{"compound": "Ag2NiSn", "space_group": "#156", "method": "GGA-PBEsol", "formation energy [eV/atom]": 0.1}
{"compound": "Fe4Al3Ge", "space_group": "P4/mmm", "method": "TM", "remark": "doubtful: it includes the strain energy of another functional's geometry", "formation energy [eV/atom]": -0.3}
{"compound": "TiZr6Bi", "space_group": "#147", "method": "r²SCAN+D3(BJ)-ATM", "formation energy [eV/atom]": -0.1}
{"compound": "MgCd3TeSe3", "space_group": "#8", "method": "PET-OMAD-S (machine-learned potential)", "formation energy [eV/atom]": -0.7}
{"compound": "PbO2", "space_group": "C2/m", "observed": "PbO2 (plattnerite, P42/mnm): formation enthalpy -277.4 kJ/mol (298.15 K)", "method": "MACE-MPA-0 (machine-learned potential)", "formation energy [eV/atom]": -1.0}
{"compound": "CdInAlSe4", "space_group": "I-4", "method": "GGA-PBEsol", "formation energy [eV/atom]": -0.7}
{"compound": "La2NiPdZn", "space_group": "#44", "method": "r²SCAN+rVV10", "remark": "doubtful: it includes the strain energy of another functional's geometry", "formation energy [eV/atom]": -0.5}
{"compound": "Hg2Be4SeTe5", "space_group": "#156", "method": "BEEF-vdW", "formation energy [eV/atom]": -0.2}